Within r2SCAN+DMFT at 600 K with a fixed double counting, paramagnetic, L12 Fe₃Ge (double counting: fixed, bands: r2scan, kelvin: 600) is found to have an energy gap from paramagnetic DMFT of 0.0 eV, a largest long-lived local moment along one axis in paramagnetic DMFT of 1.67 μB and a largest instantaneous local magnetic moment along one axis from DMFT of 2.27 μB.

Within r2SCAN+rVV10, La₂SnO₅ [C2/c] is found to have an E_f of -3.11 eV per atom.

B₂₄As₃P [R3m] was studied in r2SCAN+rVV10, where its E_f equals -0.24 eV per atom.

Within DFT (r2SCAN), MoRh2 [Cmcm] is found to have an atomic volume of 14.2 Å^3/atom.

In the lab, P3N5 (phase not stated) shows a formation enthalpy of -71.4 kcal/mol, or -0.387 eV/atom (298 K). Within DFT (r2SCAN), P₃N₅ [Pnnm] is found to have an E_f of -0.25 eV per atom.

Experiment gives Y2O3 (Ia-3) a density of 5.01 g/cm³ (298 K). Experiment gives Y2O3 (cubic, Ia-3) a cohesive energy of 7.2726 eV per atom (0 K). Y2O3 [P63/mmc] was studied in DFT (r2SCAN), where its density equals 4.92 g/cm3, its formation energy with respect to competing phases equals 121 meV per atom and its crystal binding energy relative to isolated atoms equals 7.10 eV per atom.

Within DFT (r2SCAN), Y₂ScZrO₅N [R3m] is found to have an E_f of -3.45 eV per atom.

Ni₄Pd₃Cu [R3̄m] was studied in DFT (r2SCAN), where its density equals 10.15 g/cm3, its formation energy with respect to competing phases equals 88 meV per atom, its crystal binding energy relative to isolated atoms equals 4.30 eV per atom and its DOS at the Fermi level equals 0.71 per eV per atom.

TaGaC [P3m1] was studied in DFT (r2SCAN), where its E_f equals -0.15 eV per atom.

Pd₆SiB [Pmc2₁] was studied in DFT (r2SCAN), where its atomic volume equals 13.6 Å^3/atom.

Within DFT (r2SCAN), CaBi₂ZrS₆ [C2] is found to have an E_f of -1.20 eV per atom.

The (101) surface plane of chalcopyrite ZnGeAs₂ was studied in DFT (r2SCAN), where its specific surface energy equals 0.75 J m⁻².